Computed values

With r2SCAN, we obtain for Zn(OH)2 (P212121) a net magnetic moment μ of 0.00 Bohr magnetons per atom.

Calculations on Hf$_{4}$PdCu (Cmmm, No. 65) with PBEsol yield a net magnetic moment μ of 0.00 Bohr magnetons per atom.

With r2SCAN, we obtain for ZrPtGa (P$\bar{6}$2c, No. 190) a net magnetic moment μ of 0.00 Bohr magnetons per atom.

With r2SCAN, we obtain for TiTa$_{3}$ (Immm, No. 71) (remark: the magnetic order is undecided) a net magnetic moment μ of 0.00 Bohr magnetons per atom.

With r2SCAN, we obtain for Nb$_{4}$N$_{5}$ (I4/m, No. 87) a net magnetic moment μ of 0.00 Bohr magnetons per atom.

Calculations on Ba$_{2}$Pd(AsO$_{4}$)$_{2}$ (C2/m, No. 12) with r2SCAN yield a net magnetic moment μ of 0.00 Bohr magnetons per atom.

With r2SCAN, we obtain for Sc$_{2}$RhCu (Pmma, No. 51) a net magnetic moment μ of 0.00 Bohr magnetons per atom.

With PBEsol, we obtain for B11 TiAu a net magnetic moment μ of 0.00 Bohr magnetons per atom.

With r2SCAN, we obtain for TbNiSb$_{2}$ (P4/nmm, No. 129) (remark: 4f moments left out) a net magnetic moment μ of 0.00 Bohr magnetons per atom.

With r2SCAN, we obtain for CaAuSn (Imm2, No. 44) a net magnetic moment μ of 0.00 Bohr magnetons per atom.

Calculations on Na$_{2}$ZrTeO$_{6}$ (P2$_{1}$/c, No. 14) with r2SCAN yield a net magnetic moment μ of 0.00 Bohr magnetons per atom.

With r2SCAN, we obtain for MgCd$_{2}$Se$_{3}$ (Cmc2$_{1}$, No. 36) a net magnetic moment μ of 0.00 Bohr magnetons per atom.

With r2SCAN, we obtain for Ba$_{3}$In (Pnma, No. 62) a net magnetic moment μ of 0.25 Bohr magnetons per atom.

With optB86b-vdW, we obtain for LaReN$_{3}$ (R$\bar{3}$c, No. 167) a net magnetic moment μ of 0.00 Bohr magnetons per atom.

Calculations on Ga$_{2}$SnO$_{4}$F$_{2}$ (Pnma, No. 62) with HSE06 yield a net magnetic moment μ of 0.00 Bohr magnetons per atom.

With r2SCAN+rVV10, we obtain for Pd2SbPo (P-6m2) a net magnetic moment μ of 0.00 Bohr magnetons per atom.